PET-OMAD-S+D3(BJ) (machine-learned potential) predicts that ordered Mg₀.₂Cd₀.₈Te [No. 82] (remark: without LO-TO splitting) has a highest-frequency Γ mode without LO–TO splitting of 257 1/cm.
SevenNet-0 (machine-learned potential) predicts that Ga₆P₂As₃Sb [No. 115] ((001) plane strained biaxially by +2%) (remark: without LO-TO splitting) has a highest-frequency Γ mode without LO–TO splitting of 314 1/cm.